DFT results

crystal & system & theory & remark & result \\
\hline
clean cobalt (0001) surface & reaction Ru(dmbd)(CO)3 → Ru(dmbd)(CO)2* + CO* (Ru(dmbd)(CO)3 = tricarbonyl(2,3-dimethylbutadiene)ruthenium), surface cell area 0.84 nm², p = 10 Pa & transition-state theory on r²SCAN+rVV10 & this method missed its lab check on sticking probabilities & log10 of the net rate per site in s⁻¹ at 150 °C, ignoring competing reactions 4.2; log10 of the net rate per site in s⁻¹ at 250 °C, ignoring competing reactions 4.1; log10 of the net rate per site in s⁻¹ at 350 °C, ignoring competing reactions 4.0; log10 of the net rate per site in s⁻¹ at 450 °C, ignoring competing reactions 3.9 \\
SiOCH model surface of methylated a-SiO₂ (2.8 Si-CH₃/nm², 1.4 OH/nm²) & reaction O-H* + butanal → O-(butanal·H)*, surface cell area 1.45 nm², p = 10 Pa & transition-state theory on rev-vdW-DF2//r²SCAN+rVV10 & this method missed its lab check on sticking probabilities; one patch of a glass that a learned potential made; the product can fall back, so it assumes a further step that takes 1 s; the slab may have a lower form & log10 of the net rate per site in s⁻¹ at 150 °C, ignoring competing reactions -11.6; log10 of the net rate per site in s⁻¹ at 250 °C, ignoring competing reactions -9.6; log10 of the net rate per site in s⁻¹ at 350 °C, ignoring competing reactions -9.6; log10 of the net rate per site in s⁻¹ at 450 °C, ignoring competing reactions -10.3 \\
bare Mo(110) & reaction Ti(NMe2)4 → C8H23N4Ti* + H* (by C-H scission; Ti(NMe2)4 = tetrakis(dimethylamido)titanium), 1.12 nm² cell, gas at 10 Pa & transition-state theory on rev-vdW-DF2//r²SCAN+rVV10 & this method missed its lab check on sticking probabilities & log10 of the net rate per site in s⁻¹ at 150 °C, ignoring competing reactions 4.2; log10 of the net rate per site in s⁻¹ at 250 °C, ignoring competing reactions 4.2; log10 of the net rate per site in s⁻¹ at 350 °C, ignoring competing reactions 4.1; log10 of the net rate per site in s⁻¹ at 450 °C, ignoring competing reactions 4.1 \\
clean ruthenium (0001) surface & reaction HfCp2Cl2 → C10H9Cl2Hf* + H* (by C-H scission; HfCp2Cl2 = dichlorobis(cyclopentadienyl)hafnium), surface cell area 1.01 nm², p = 10 Pa & transition-state theory on r²SCAN+rVV10 & this method missed its lab check on sticking probabilities; a higher saddle may lie on the way; a lower path may exist; assumes that the H is carried off; other bonds change too; with estimated vibrations & log10 of the net rate per site in s⁻¹ at 150 °C, ignoring competing reactions 4.1; log10 of the net rate per site in s⁻¹ at 250 °C, ignoring competing reactions 4.1; log10 of the net rate per site in s⁻¹ at 350 °C, ignoring competing reactions 4.0; log10 of the net rate per site in s⁻¹ at 450 °C, ignoring competing reactions 4.0 \\
hydroxylated m-ZrO₂(1̄11), bridging OH coverage 4.5 nm⁻² & reaction Ru(tmm)(CO)3 → Ru(tmm)(CO)2* + CO (Ru(tmm)(CO)3 = tricarbonyl(trimethylenemethane)ruthenium) at a full inhibitor layer of butanethiol (bound by BuSH + OH* → C4H9S* + H2O; 3.0 per nm²), less one molecule per cell,, surface cell area 1.33 nm², p = 10 Pa & transition-state theory on HSE06-D3(BJ)//r²SCAN+rVV10 & not checked against measurements; from a constrained structure, not a true saddle; other bonds change too; the constraint may raise the top; with estimated vibrations & log10 of the net rate per site in s⁻¹ at 150 °C, ignoring competing reactions -11.7; log10 of the net rate per site in s⁻¹ at 250 °C, ignoring competing reactions -9.6; log10 of the net rate per site in s⁻¹ at 350 °C, ignoring competing reactions -8.2 \\
clean tungsten (110) surface & reaction [C4H7O]* + Hf(OtBu)4 → OtBu* + [C4H7O]Hf(OtBu)3* (Hf(OtBu)4 = tetrakis(tert-butoxo)hafnium) at a full inhibitor layer of butanal (bound by butanal → C4H7O* + ½ H2; 4.0 per nm²), surface cell area 1.48 nm², p = 10 Pa & transition-state theory on r²SCAN+rVV10 & not checked against measurements; from a constrained structure, not a true saddle; the final products' energy is unknown; with estimated vibrations & log10 of the net rate per site in s⁻¹ at 150 °C, ignoring competing reactions -51.3; log10 of the net rate per site in s⁻¹ at 250 °C, ignoring competing reactions -42.9; log10 of the net rate per site in s⁻¹ at 350 °C, ignoring competing reactions -37.2 \\
bare Cu(111) & reaction [C4H9S]* + Zr(NMe2)4 → NMe2* + [C4H9S]Zr(NMe2)3 (Zr(NMe2)4 = tetrakis(dimethylamido)zirconium) at a full inhibitor layer of butanethiol (bound by BuSH → C4H9S* + ½ H2; 6.1 per nm²), less one molecule per cell,, 1.48 nm² cell, gas at 10 Pa & transition-state theory on rev-vdW-DF2//r²SCAN+rVV10 & not checked against measurements; a higher saddle may lie on the way; a surface atom is drawn up, over an unknown barrier; an inhibitor lifts off the surface, over an unknown barrier; from a constrained structure, not a true saddle; the separated products may be too high; the true top may be higher; with estimated vibrations & log10 of the net rate per site in s⁻¹ at 150 °C, ignoring competing reactions -29.6; log10 of the net rate per site in s⁻¹ at 250 °C, ignoring competing reactions -24.8; log10 of the net rate per site in s⁻¹ at 350 °C, ignoring competing reactions -21.5 \\
OH-terminated amorphous Al₂O₃ (7.2 OH nm⁻²) & reaction O-H* + Mo(PhEt)2 → O-Mo(PhEt)(PhEt·H)* (Mo(PhEt)2 = bis(ethylbenzene)molybdenum) at a full inhibitor layer of acetic acid (bound by AcOH + OH* → C2H3O2* + H2O; 5.4 per nm²), surface cell area 1.11 nm², p = 10 Pa & transition-state theory on rev-vdW-DF2//r²SCAN+rVV10 & not checked against measurements; a spectator ligand has slipped on or left its metal; an unconfirmed saddle; one patch of a glass that a learned potential made; the product can fall back, so it assumes a further step that takes 1 s; the reference layer relaxed to a lower form; the slab has a lower form; with estimated vibrations & log10 of the net rate per site in s⁻¹ at 150 °C, ignoring competing reactions -51.4; log10 of the net rate per site in s⁻¹ at 250 °C, ignoring competing reactions -43.0; log10 of the net rate per site in s⁻¹ at 350 °C, ignoring competing reactions -38.7 \\
OH-covered Cu₂O(100) (5.6 bridging OH per nm²), a model for native Cu oxide & reaction O-H* + HfCl4 → O-HfCl3* + HCl at a full inhibitor layer of (dimethylamino)trimethylsilane (bound by SiMe3(NMe2) + H* → SiC3H9* + C2H7N; 2.8 per nm²), less one molecule per cell,, surface cell area 1.43 nm², p = 10 Pa & transition-state theory on rev-vdW-DF2//r²SCAN+rVV10 & not checked against measurements; with estimated vibrations & log10 of the net rate per site in s⁻¹ at 150 °C, ignoring competing reactions 0.4; log10 of the net rate per site in s⁻¹ at 250 °C, ignoring competing reactions 1.8; log10 of the net rate per site in s⁻¹ at 350 °C, ignoring competing reactions 1.4 \\
amorphous Ta2O5 with 4.7 OH per nm² & reaction Ru(EtCp)2 → Ru(EtCp)* + EtCp* (Ru(EtCp)2 = bis(ethylcyclopentadienyl)ruthenium), 1.27 nm² cell, gas at 10 Pa & transition-state theory on HSE06-D3(BJ)//r²SCAN+rVV10 & r2SCAN+rVV10 missed its lab check on sticking probabilities; a lower path may exist; one patch of a glass that a learned potential made; the product can fall back, so it assumes a further step that takes 1 s; the slab has a lower form; with estimated vibrations & log10 of the net rate per site in s⁻¹ at 150 °C, ignoring competing reactions -33.4; log10 of the net rate per site in s⁻¹ at 250 °C, ignoring competing reactions -27.4; log10 of the net rate per site in s⁻¹ at 350 °C, ignoring competing reactions -24.6; log10 of the net rate per site in s⁻¹ at 450 °C, ignoring competing reactions -23.3 \\
non-crystalline Si₃N₄ with 4.3 surface NH₂ and 4.3 surface NH per square nanometer & reaction Ru(dmbd)(CO)3 → Ru(dmbd)(CO)2* + CO (Ru(dmbd)(CO)3 = tricarbonyl(2,3-dimethylbutadiene)ruthenium), surface cell area 1.16 nm², p = 10 Pa & transition-state theory on ωB97M-V//r²SCAN+rVV10 & r2SCAN+rVV10 missed its lab check on sticking probabilities; its edge-sharing tetrahedra may be unusually reactive; one patch of a glass that a learned potential made; the slab has a lower form & log10 of the net rate per site in s⁻¹ at 150 °C, ignoring competing reactions -15.7; log10 of the net rate per site in s⁻¹ at 250 °C, ignoring competing reactions -12.8; log10 of the net rate per site in s⁻¹ at 350 °C, ignoring competing reactions -10.8; log10 of the net rate per site in s⁻¹ at 450 °C, ignoring competing reactions -9.3 \\
OH-terminated amorphous HfO₂ (6.7 OH nm⁻²) & reaction O-[C5H13O2Si]* + Hf(NEtMe)4 → O-Hf(NEtMe)3* + [C5H13O2Si]NEtMe* (Hf(NEtMe)4 = tetrakis(ethylmethylamido)hafnium) at a full inhibitor layer of trimethoxy(propyl)silane (bound by Si(nPr)(OMe)3 + H* → SiC5H13O2* + CH4O; 2.5 per nm²), less one molecule per cell,, surface cell area 1.19 nm², p = 10 Pa & transition-state theory on rev-vdW-DF2//r²SCAN+rVV10 & not checked against measurements; a by-product's leaving isn't counted; an unconfirmed saddle; crowded by its periodic images; one patch of a glass that a learned potential made; other bonds change too; the product can fall back, so it assumes a further step that takes 1 s; with estimated vibrations & log10 of the net rate per site in s⁻¹ at 150 °C, ignoring competing reactions -20.7; log10 of the net rate per site in s⁻¹ at 250 °C, ignoring competing reactions -20.6; log10 of the net rate per site in s⁻¹ at 350 °C, ignoring competing reactions -20.6 \\
clean TiN (100) facet & reaction Mo(C6H6)2 → C12H11Mo* + H* (by C-H scission, on the surface's metal atoms) at a full inhibitor layer of butanethiol (bound by BuSH → C4H9S* + ½ H2; 5.6 per nm²), less one molecule per cell,, surface cell area 1.78 nm², p = 10 Pa & transition-state theory on r²SCAN+rVV10 & not checked against measurements; a spectator ligand has slipped on or left its metal; a structure isn't fully relaxed; assumes that the H is carried off; no saddle was found; other bonds change too; the inhibitors move aside, over an unknown barrier; the products lie above the transition state; the reference layer relaxed to a lower form; with estimated vibrations & log10 of the net rate per site in s⁻¹ at 150 °C, ignoring competing reactions -34.5; log10 of the net rate per site in s⁻¹ at 250 °C, ignoring competing reactions -27.9; log10 of the net rate per site in s⁻¹ at 350 °C, ignoring competing reactions -23.4 \\
amorphous MoO₃, OH coverage 4.1 nm⁻² (native MoOx model) & reaction O-H* + MoO2Cl2 → O-MoO2Cl* + HCl at a full inhibitor layer of aniline (bound by aniline + OH* → C6H6N* + H2O; 2.7 per nm²), less one molecule per cell,, surface cell area 1.46 nm², p = 10 Pa & transition-state theory on HSE06-D3(BJ)//r²SCAN+rVV10 & not checked against measurements; a structure isn't fully relaxed; from a constrained structure, not a true saddle; one patch of a glass that a learned potential made; with estimated vibrations & log10 of the net rate per site in s⁻¹ at 250 °C, ignoring competing reactions 0.2; log10 of the net rate per site in s⁻¹ at 400 °C, ignoring competing reactions 0.1; log10 of the net rate per site in s⁻¹ at 550 °C, ignoring competing reactions 0.1 \\